* monoclinic CuZnS<sub>2</sub>O<sub>8</sub> in C2/m, under biaxial strain of +2.25% in the (001) plane: DFT-PBEsol D(E) averaged from about 0.4 eV below to about 0.4 eV above E<sub>F</sub> 0.194 states/eV per atom, spin polarization P close to the Fermi level -66.48 %, highest spin moment of any atom 0.632 μB, energy difference ΔE with respect to the unstrained lattice 5.525 meV per atom, average in-plane stress (tensile positive) 3.466 GPa